Simulation summary

| formula | space group | case | functional | remark | result |
|---|---|---|---|---|---|
| O$_{52}$P$_8$Ti$_5$W$_7$ | P$\bar{1}$ | - | r2SCAN+U | the magnetic order is undecided | magnetic moment 0.03 Bohr magnetons per atom |
| SiB2O5 | P212121 | interstitial H | the study of a defect (r2SCAN, against HSE06's band edges) | - | defect formation energy E$_f$ (E$_F$ at midgap, most favorable chemical potentials) 2.07 eV |